BaCa3S4 in Pm-3m, No. 221 was studied in DFT-r2SCAN (remark: doubtful: it includes the strain energy of another functional's geometry), where its CaS–BaS mixing energy (Fm-3m endmembers as reference) equals 119.8 meV/atom.